| Compound | Space group | Case | Theory | Remark | Result |
|---|---|---|---|---|---|
| Sc4IrCoFe2 | R-3m | - | PBEsol+DMFT | - | maximum PM-phase persistent d-shell moment 0.569 μB; maximum equal-time d-shell moment 1.731 μB; quasiparticle mass renormalization 1.461 |
| ruthenium dioxide (RuO2) | P4_2/mnm, No. 136 | +0.5% biaxial strain in the (110) plane | AM05 | - | near-Fermi-level density of states (DOS, window half-width ≈ 0.2 eV) 0.608 states/eV per atom; E_strained − E_unstrained 0.976 meV/atom; mean in-plane stress σ_∥ (positive = tensile) 3.443 GPa |
| Nb3Ni4 | I4/mmm, No. 139 | - | GGA-PBEsol | - | enthalpy of formation -0.2 eV atom⁻¹ |
| AgCu | P4/mmm | -1% uniaxial strain along [100] | BEEF-vdW | doubtful | mean Fermi speed 11.66 10⁵ m/s |
| lead iron tantalate (Pb2FeTaO6) | P4/mmm, No. 123 | - | r²SCAN | not the ground state | net magnetic moment μ 0.5 μB/atom |
| YbFe2Ge2 | I4/mmm, No. 139 | spins alternating (001) planes | PBEsol+SOC | doubtful | near-Fermi-level density of states (DOS, window half-width ≈ 0.4 eV) 0.832 states/eV per atom |
| C10H8N2Te2 | P21/c | - | rVV10 | doubtful | direction-averaged hole mass m_h (harmonic mean) 3.198 m₀ |
| WSnSSe2Te | P3m1, No. 156 | - | HSE | doubtful: it includes the strain energy of another functional's geometry | enthalpy of formation -0.1 eV atom⁻¹ |